| compound | case | method | remark | Cl 2p3/2 BE shift (reference: Cl attached to Cl in Cl₂ vapor) [eV] |
|---|---|---|---|---|
| fluorinated m-HfO₂(001) with 7.6 bridging F/nm² | Cl atom (bonded to Cl) of intact adsorbed Cl2, adsorption density 0.95 nm⁻² | HSE06 ΔSCF on r2SCAN+rVV10 geometries | not checked against measurements; one of several forms of this termination; the surface is metastable, as it has a lower form; less sure, as electrons probably drifted into a level that the hole pulls down | -1.82 |